Computed values

At the DD-RSH-CAM level, a Te monovacancy in ordered CdTe0.25Se0.75 [No. 215] shows a (+2/0) defect level above the top of the valence band of 1.17 eV and a (+2/0) defect level below the bottom of the conduction band of 0.68 eV.
At the r²SCAN with HSE06 band edges level, H at an interstitial site in Bi6 O20 P4 Sr1 [No. 2] shows a (+1/-1) defect level above the top of the valence band of 3.61 eV and a (+1/-1) defect level below the bottom of the conduction band of 1.32 eV.
According to r²SCAN with HSE06 band edges, an O substitutional on N in C4 N5 Rb1 [No. 14] (at (0.43, 0.22, 0.77) on a 4e lattice site) has a (+1/0) defect level above the top of the valence band of 2.46 eV, a (+1/0) defect level below the bottom of the conduction band of 2.53 eV, a (0/-1) defect level above the top of the valence band of 3.85 eV and a (0/-1) defect level below the bottom of the conduction band of 1.14 eV.
According to r²SCAN with HSE06 band edges, a F substitutional on O in O6 P2 Pt1 [No. 53] (lattice site 8i, frac. coords [0.11, 0.26, 0.83]) has a (+1/-1) defect level above the top of the valence band of 1.45 eV and a (+1/-1) defect level below the bottom of the conduction band of 2.94 eV.
At the DD-RSH-CAM level, H at an interstitial site in O4 Y2 Zn1 [No. 12] shows a (+1/-1) defect level above the top of the valence band of 4.00 eV and a (+1/-1) defect level below the bottom of the conduction band of 2.02 eV.
At the PBE0 level, a Be substitutional on B paired with a Mg substitutional on B in h-boron nitride (remark: the host may rearrange around Be_B–Mg_B(+1); Be_B–Mg_B(0) has rearranged away from the named sites) shows a (+1/0) defect level above the top of the valence band of 0.67 eV.
According to r²SCAN+rVV10 with HSE06 band edges, a Li substitutional on Cd in ordered Mg0.25Cd0.75Te [No. 215] (remark: further charges may be stable) has a (0/-1) defect level above the top of the valence band of 0.15 eV and a (0/-1) defect level below the bottom of the conduction band of 1.85 eV.
At the HSE06 hybrid DFT level, a C substitutional on As in As4 Cd1 Ga4 Se1 [No. 160] (site 3a: 0 0 0.85) shows a (0/-1) defect level above the top of the valence band of 0.04 eV and a (0/-1) defect level below the bottom of the conduction band of 1.07 eV.